Calculated properties

YNbB4 in P6/mmm by DFT (r2SCAN) -> ΔE vs. competing phases -57 meV atom⁻¹, density of states at the Fermi energy 0.16 per eV per atom
Sc2TaN3 in P6_3/mmc by DFT (r2SCAN) -> transport spin polarisation Pt (negative for minority spin) 0.0 %, lowest Drude plasma frequency in any crystal direction 1.27 eV, maximum plasma frequency over all directions 1.29 eV, electron mean free path–resistivity product λρ_0 116.8 10⁻¹⁶ Ω m², ρλ along the best axis 113.9 10⁻¹⁶ Ω m², product of bulk resistivity and mean free path along the least favourable axis 118.2 10⁻¹⁶ Ω m²
RbK2TbCl6 in R3 by DFT (r2SCAN) -> ρ_calc 2.66 g/cm3
Mg2SnO4 in Pbam by r²SCAN, averaged at 300 K -> mean hole effective mass mh* 1.889 m_0
Cs3Nb(O2)4 in I-42m by DD-r²SCANH with spin-orbit coupling -> computed energy band gap 6.79 eV
YbAg8 in I4/mmm by DFT (r2SCAN) -> V/N 18.5 Å³/atom
Ba2B3S6F in P-6c2 by hybrid DFT (HSE06) -> computed energy band gap 3.88 eV
Zr2N2S in P-3m1 by hybrid DFT (HSE06) -> computed smallest direct band-gap energy Eg,dir 2.60 eV